| crystal | space group | theory | result |
|---|---|---|---|
| calcium manganese oxide | Imma | r2SCAN + SOC | magneto-crystalline anisotropy energy density K_MCA 0.055 MJ/m³; MAE 0.018 meV per magnetic atom |
| La2YFe9 | R-3m | r2SCAN + SOC | magneto-crystalline anisotropy energy density K_MCA -0.33 MJ/m³; MAE -0.045 meV per magnetic atom |
| Ba2IrO5 | Pnma | r2SCAN + SOC | magneto-crystalline anisotropy energy density K_MCA 1.31 MJ/m³; MAE 0.98 meV per magnetic atom |
| NbFeAl | Amm2 | r2SCAN + SOC | magneto-crystalline anisotropy energy density K_MCA 0.072 MJ/m³; MAE 0.020 meV per magnetic atom; μ₀H_K 0.70 T; dimensionless magnetic hardness (κ) 1.16; theoretical maximum energy product 14 kJ/m³ |
| Bi2CrY6 | P-62m | r2SCAN + SOC | magneto-crystalline anisotropy energy density K_MCA -0.043 MJ/m³; MAE -0.070 meV per magnetic atom |
| CuNi6S8 | R-3 | r2SCAN + SOC | magneto-crystalline anisotropy energy density K_MCA 0.045 MJ/m³; MAE 0.011 meV per magnetic atom |
| CoGa2NiRh4 | P4/mmm | r2SCAN + SOC | magneto-crystalline anisotropy energy density K_MCA 0.30 MJ/m³; MAE 0.099 meV per magnetic atom; μ₀H_K 1.4 T; dimensionless magnetic hardness (κ) 1.10; theoretical maximum energy product 62 kJ/m³ |
| Mn2CuAl3 | P4/mmm | r2SCAN + SOC | magneto-crystalline anisotropy energy density K_MCA 0.016 MJ/m³; MAE 0.0040 meV per magnetic atom |
| CoTa2Ti2 | I4/mmm | r2SCAN + SOC | magneto-crystalline anisotropy energy density K_MCA -0.29 MJ/m³; MAE -0.14 meV per magnetic atom |
| LiMg14MnO16 | Pmmm | r2SCAN + SOC | magneto-crystalline anisotropy energy density K_MCA 0.015 MJ/m³; MAE 0.027 meV per magnetic atom |
| Cr2IrNi | P4/mmm | r2SCAN + SOC | magneto-crystalline anisotropy energy density K_MCA -7.77 MJ/m³; MAE -1.2 meV per magnetic atom |
| Hf4Fe2In5 | P2/m | r2SCAN + SOC | magneto-crystalline anisotropy energy density K_MCA 0.47 MJ/m³; MAE 0.32 meV per magnetic atom |
| Al3CoPd2 | P4/mmm | r2SCAN + SOC | magneto-crystalline anisotropy energy density K_MCA -0.070 MJ/m³; MAE -0.035 meV per magnetic atom |
| CrIrRh4 | Cmmm | r2SCAN + SOC | magneto-crystalline anisotropy energy density K_MCA 1.57 MJ/m³; MAE 0.80 meV per magnetic atom |
| ScNiRu2C | P4/mmm | r2SCAN + SOC | magneto-crystalline anisotropy energy density K_MCA 0.0057 MJ/m³; MAE 0.0008 meV per magnetic atom |
| IrNi2 | Cm | r2SCAN + SOC | magneto-crystalline anisotropy energy density K_MCA 7.75 MJ/m³; MAE 0.58 meV per magnetic atom; μ₀H_K 26 T; dimensionless magnetic hardness (κ) 4.25; theoretical maximum energy product 107 kJ/m³ |
| Sc5Co4Ag | P4/mmm | r2SCAN + SOC | magneto-crystalline anisotropy energy density K_MCA 0.0090 MJ/m³; MAE 0.0023 meV per magnetic atom |
| Fe5Mn | Cmmm | r2SCAN + SOC | magneto-crystalline anisotropy energy density K_MCA 0.16 MJ/m³; MAE 0.012 meV per magnetic atom; μ₀H_K 0.15 T; dimensionless magnetic hardness (κ) 0.17; theoretical maximum energy product 299 kJ/m³ |
| CrIr4Ru | C2/m | r2SCAN + SOC | magneto-crystalline anisotropy energy density K_MCA 4.96 MJ/m³; MAE 2.6 meV per magnetic atom |
| Al8Fe4Th | I4/mmm | r2SCAN + SOC | magneto-crystalline anisotropy energy density K_MCA 1.69 MJ/m³; MAE 0.52 meV per magnetic atom |
| Co2Ir2Ru | C2/m | r2SCAN + SOC | magneto-crystalline anisotropy energy density K_MCA 5.96 MJ/m³; MAE 1.2 meV per magnetic atom |
| Fe2NiPt8 | C2/m | r2SCAN + SOC | magneto-crystalline anisotropy energy density K_MCA 0.77 MJ/m³; MAE 0.25 meV per magnetic atom; μ₀H_K 2.6 T; dimensionless magnetic hardness (κ) 1.30; theoretical maximum energy product 113 kJ/m³ |
| RhPd5 | P4/mmm | r2SCAN + SOC | magneto-crystalline anisotropy energy density K_MCA 0.081 MJ/m³; MAE 0.045 meV per magnetic atom |
| Ni2PtRu | I-4m2 | r2SCAN + SOC | magneto-crystalline anisotropy energy density K_MCA -5.74 MJ/m³; MAE -0.90 meV per magnetic atom |
| CInMnSc2 | P4/mmm | r2SCAN + SOC | magneto-crystalline anisotropy energy density K_MCA -0.32 MJ/m³; MAE -0.17 meV per magnetic atom |
| FeRuRh6 | P4/mmm | r2SCAN + SOC | magneto-crystalline anisotropy energy density K_MCA 0.37 MJ/m³; MAE 0.25 meV per magnetic atom |
| Pd4Pt | I4/m | r2SCAN + SOC | magneto-crystalline anisotropy energy density K_MCA -7.35 MJ/m³; MAE -0.69 meV per magnetic atom |
| V5Ge3C | P63/mcm | r2SCAN + SOC | magneto-crystalline anisotropy energy density K_MCA 0.031 MJ/m³; MAE 0.011 meV per magnetic atom |
| B2GaMn2 | Cmmm | r2SCAN + SOC | magneto-crystalline anisotropy energy density K_MCA 0.084 MJ/m³; MAE 0.013 meV per magnetic atom |
| Co4Ni7Pt | P-1 | r2SCAN + SOC | magneto-crystalline anisotropy energy density K_MCA 0.18 MJ/m³; MAE 0.014 meV per magnetic atom; μ₀H_K 0.39 T; dimensionless magnetic hardness (κ) 0.41; theoretical maximum energy product 236 kJ/m³ |
| chromium monogermanide | Amm2 | r2SCAN + SOC | magneto-crystalline anisotropy energy density K_MCA 0.0099 MJ/m³; MAE 0.0020 meV per magnetic atom |
| Ni6V7 | R-3m | r2SCAN + SOC | magneto-crystalline anisotropy energy density K_MCA 0.29 MJ/m³; MAE 0.072 meV per magnetic atom |